Simulation summary

| Formula | Case | Functional | Remark | ⁶⁷Zn isotropic hyperfine parameter A_iso [MHz] | ⁶⁷Zn HFC tensor principal value of least magnitude [MHz] | ⁶⁷Zn hyperfine tensor eigenvalue of second-largest magnitude [MHz] | Largest-magnitude ⁶⁷Zn A-tensor principal component [MHz] |
|---|---|---|---|---|---|---|---|
| amorphous In-Ga-Zn-O (In:Ga:Zn = 1:1:4) | Zn atom (neighbours O at 1.93, 1.96 and 2.01 Å; H at 1.75 Å; nearest metal Ga at 2.94 Å; 1.75 Å from the defect) at an O vacancy holding one H (charge 0; as H on metal; the missing O was bonded to 1 Ga and 2 Zn; nearest metals Ga at 1.9 Å, Zn at 2.0 Å, Zn at 2.3 Å, In at 2.8 Å and Zn at 3.5 Å) | r2SCAN | not checked against measurements; a learned potential made the glass; it may ionize in a larger cell; the isotropic part lacks core polarization; this form is never the stable one in HSE06 | 8.3 | 7.3 | 7.9 | 9.8 |
| amorphous gallium zinc oxide with an atomic Ga:Zn ratio of 1:2 | Zn atom (neighbours O at 1.85, 1.86 and 2.00 Å; nearest metal Zn at 2.87 Å; 4.52 Å from the defect) at an O vacancy holding one H (charge 0; as H on metal; the missing O was bonded to 1 Ga and 2 Zn; nearest metals Zn at 1.7 Å, Ga at 1.9 Å, Zn at 2.3 Å, Zn at 3.2 Å and Zn at 3.4 Å) | LAK on r2SCAN geometries | not checked against measurements; a learned potential made the glass; it may ionize in a larger cell; the isotropic part lacks core polarization; this form is never the stable one in HSE06 | 19.1 | 18.7 | 18.8 | 19.8 |